Calculated properties

amorphous HfO2 with 6.7 OH per nm², reaction O-[C4H12NSi]* + HfCp2Cl2 → O-Hf(C5H5)2Cl* + [C4H12NSi]Cl (HfCp2Cl2 = dichlorobis(cyclopentadienyl)hafnium) at a full inhibitor layer of bis(dimethylamino)dimethylsilane (bound by SiMe2(NMe2)2 + H* → SiC4H12N* + C2H7N; 1.7 per nm²), 1.19 nm² cell, gas at 10 Pa by transition-state theory on rev-vdW-DF2//r2SCAN+rVV10 (remark: not checked against measurements; from a constrained structure, not a true saddle; one patch of a glass that a learned potential made; with estimated vibrations) -> log10 of the forward rate constant from the adsorbed state (s⁻¹) at 250 °C -22.1
clean RuO₂(110) surface with an adsorbed Rh_3 cluster, not reacted with the substrate by PBEsol (remark: the same calculation in r2SCAN+rVV10 missed its lab check; the slab's magnetism may be an artefact; its magnetic state differs between methods) -> energy of the heaped or upright form less the flat-lying form 0.96 eV
H₂/TiSi(210) adsorption system (Si-terminated surface, crystal axes chosen so that b < c < a) by RPBE//rev-vdW-DF2 (remark: the same calculation in rev-vdW-DF2 missed its lab check) -> adsorption energy E_ads (negative = bound) -0.17 eV
Sr-doped tetragonal (P42/nmc) Hf₀.₅Zr₀.₅O₂ with Sr on 3.12% of cation sites and compensating vacancies on 1.56% of O sites, on a (111) polar-phase template at +1% epitaxial strain, in its own energetically favored orientation, one Zr₁₆Hf₁₅SrO₆₃ quasirandom configuration by r2SCAN+rVV10 (remark: the tetragonal cell is distorted, and is tetragonal only on average) -> effective coordination number (ECN) of O 3.3, average bond length l_av of O 2.146 angstrom
gas-phase ion-pair formation e⁻ + BCl3(OMe2) → BCl3⁻ + Me2O⁺ + e⁻ by PBE0-D3(BJ)//ωB97X-D3(BJ) (remark: not checked against measurements) -> 0 K thermochemical limit for the reaction 9.48 eV
pseudomorphic Co on Ag(100) by r2SCAN+rVV10 (remark: this method missed its lab check on wetting) -> adsorption energy per atom of the first monolayer, free-atom reference (positive = exothermic) 3.64 eV, burial energy per atom of the first monolayer, below the substrate's top layer -0.39 eV
Si substituting for C close to the interface of SiO₂ with the polar 4H-SiC surfaces, 6.4 Å from the SiO₂/4H-SiC(0001) interface (Si face, interface 1), on the SiC side, site bonded to 4 Si by TASK (remark: one site in one model; shallow levels aren't counted) -> thermodynamically stable charge state with E_F at the 4H-SiC valence band maximum 1 e, q(E_F = E_C), 4H-SiC 0.00 e
OH-terminated amorphous SiO₂ (4.1 OH nm⁻²), reaction O-H* + AlMe3 → O-AlMe2* + CH4 (first ligand exchange), simulation box cross-sectional area: 1.45 nm2 by r2SCAN+rVV10 (remark: one patch of a glass that a learned potential made) -> highest occupied orbital energy E_HOMO of the unreacted slab (vacuum level at zero) -8.14 eV, vacuum-referenced LUMO level of the slab prior to the reaction -1.94 eV, change in the slab's outward dipole per supercell on going from the initial surface to the saddle point 0.02 e Å
rutile TiO₂ with 1 Pb_Ti and 1 V_O per 12-f.u. cell, stress-free Pm cell, most stable ordering found, in the frame of the ideal rutile cell with a ≤ b by PBEsol (remark: not checked against measurements; the rutile cell is partly reconstructed; the rutile cell can't hold a distortion that may lower it; undoped rutile TiO2 comes out much too soft; includes local shifts around the defects) -> average Ti polar off-centering along a 0.007 angstrom, mean polar displacement Δ_Ti along b 0.007 angstrom, mean polar off-centring of titanium along the c axis 0.047 angstrom
initially unpassivated RuAl(110) with iodine adsorbed to an areal density of 12.0 atoms/nm², reaction HI(g) → I(surface) + 1/2 H2(g), periodic surface cell, 1.00 nm² in area by rev-vdW-DF2//r2SCAN+rVV10 (remark: r2SCAN+rVV10 missed its lab check; a rebuilt layer, which a real surface needn't reach; r2SCAN+rVV10's magnetism here may be an artefact) -> mean reaction energy between zero coverage and this coverage -1.18 eV
hexagonal gallium(III) nitride, point defect Co_Ga, charge 0, spin 2, about Cs symmetry, nucleus: Ga with 4 N at 1.94 to 1.95 Å, 3.18 Å from the atom with the most spin, mean of 2 alike, the higher in isotropic coupling's size of 2 such by HSE06 (remark: the isotropic part lacks core polarization) -> gallium-69 hyperfine parameter along the principal axis of weakest coupling 4.18 MHz, ⁶⁹Ga principal hyperfine coupling constant (second largest in magnitude) 5.17 MHz, principal value of A(⁶⁹Ga) with the greatest magnitude 8.75 MHz
polar orthorhombic (Pca21) ZrO₂ with Al on 6.25% of the cation sites and compensating vacancies on 1.56% of the O sites, coherently strained (111) film, 0% biaxial, disorder represented by one Zr₃₀Al₂O₆₃ quasirandom cell, single ferroelectric domain, 1-axis long, 3-axis parallel to the fluorite-referenced polarization by r2SCAN+rVV10 (remark: not checked against measurements) -> stiffness matrix element C44 69 GPa, stiffness matrix element C55 51 GPa, stiffness matrix element C66 92 GPa